Calculated properties

DFT-PBEsol gives RuTiSr$_2$O$_6$ (space group Fm-3m) (remark: doubtful) a D(E) averaged from about 0.4 eV below to about 0.4 eV above E$_F$ of 0.301 states/eV per atom.

DFT-HSE06 predicts that a titanium dopant on a tantalum site (site 2 of 3) in VNb$_2$Ta$_3$C$_6$ (space group P3m1) (1 of 12 replaced) (remark: doubtful: the cells may differ in a second way, such as a distortion that only some of them made, so their differences needn't come from the stated change) has a D(E) averaged from about 0.4 eV below to about 0.4 eV above E$_F$ of 0.273 states/eV per atom.

r2SCAN+D3(BJ) predicts that Hg$_4$TeSO$_8$ (space group P2) has an orientationally averaged effective hole mass (harmonic average) of 0.597 m_e and an enthalpy of mixing ΔH$_{mix}$ from the P2/c end members Hg$_2$SO$_4$ and Hg$_2$TeO$_4$ of 6.461 meV per atom.

vdW-DF-cx predicts that neutral interstitial iodine in ruthenium(III) iodide (space group P6$_3$/mcm) (periodic cell with 24 atoms) (remark: doubtful: the cells may differ in a second way, such as a distortion that only some of them made, so their differences needn't come from the stated change) has a D(E) averaged from about 0.4 eV below to about 0.4 eV above E$_F$ of 0.610 states/eV per atom.

PET-OMat-S (machine-learned potential) predicts that CuNi$_2$Y (space group R-3m) has a G$_H$ of 36.31 GPa, an E$_{VRH}$ of 96.76 GPa, an elastic tensor component C$_{11}$ of 189.2 GPa, an elastic tensor component C$_{12}$ of 84.05 GPa, an elastic tensor component C$_{13}$ of 49.35 GPa and an elastic tensor component C$_{33}$ of 140.7 GPa.

DFT-PBEsol predicts that Nb substituting for K in KTaO3 (space group Pm-3m) (1 in 8) (remark: doubtful: the moment doesn't fit the electron count, so bands are partly filled on this k-mesh) has a total magnetization of the cell of 1.028 Bohr magnetons and a largest atomic spin magnetic moment of 0.753 Bohr magnetons.

GFN1-xTB (tight binding) gives a bromine dopant on a selenium site (site 1 of 4) in 4Ha-niobium diselenide (1 of 24 replaced) (remark: doubtful: it relaxed to a cell whose proportions differ from the given one's by over 8%) a D(E) averaged from about 0.4 eV below to about 0.4 eV above E$_F$ of 1.084 states/eV per atom.

AM05 gives a selenium dopant on a sulfur site (next to 2 Mn and 1 Ta) in a sheet of Mn$_2$TaS$_6$ (1 of 18 replaced) a D(E) averaged from about 0.4 eV below to about 0.4 eV above E$_F$ of 0.411 states/eV per atom, a degree of spin polarisation around E$_F$ of -46.75 %, a total magnetization of the cell of 14.62 Bohr magnetons and a largest atomic spin magnetic moment of 2.491 Bohr magnetons.

PBEsol+D3(BJ) gives a neutral cadmium vacancy defect (site 1 of 2) in Zn$_3$Cd$_2$MgTe$_6$ (space group Cm) (periodic cell with 36 atoms) a computed maximum bandgap in the neighbourhood of the Fermi energy of 0.895 eV and a computed gap between the highest occupied and lowest unoccupied levels of 0.000 eV.

MS-PBEl gives a B$_5$PAs$_2$Sb$_2$(010) slab (space group Imm2) (t$_{film}$ = 6.9 Å) (remark: doubtful: it includes the strain energy of another functional's geometry) a surface energy σ of 1.26 J m-2.

DFT-r2SCAN predicts that the (010) surface of Zr6N5O (space group C2/m) (14.5 Å film) has a D(E) averaged from about 0.2 eV below to about 0.2 eV above E$_F$ of 0.458 states/eV per atom.

SevenNet-0+D3(BJ) (machine-learned potential) gives SnBi$_4$SiO$_{10}$ (space group Cm) a Debye temperature from elastic wave velocities of 288.4 K.

DFT-PBEsol gives a neutral Ge vacancy (site 7 of 7) in SnGe5 (space group Pmm2) (24-atom cell) a D(E) averaged from about 0.4 eV below to about 0.4 eV above E$_F$ of 0.299 states/eV per atom.

DFT (LDA) gives the neutral hydrogen interstitial in α-sodium thioantimonate (periodic cell with 32 atoms) a total magnetization of the cell of 0.927 Bohr magnetons and a largest atomic spin magnetic moment of 0.142 Bohr magnetons.

DFT (LDA) predicts that a GaInO$_2$(11-20) slab (space group R-3m) (t$_{film}$ = 4.5 Å) has an E$_{vac}$ − E$_{CBM}$ of 4.61 eV.

PBEsol+DMFT predicts that a gallium dopant on a cobalt site (site 3 of 3) in PtCo$_4$Mn$_3$ (space group P-4m2) (1 of 16 replaced) has a maximum long-time d-shell magnetic moment in the paramagnetic phase of 3.541 Bohr magnetons and a largest unscreened (instantaneous) d-shell local moment of 3.709 Bohr magnetons.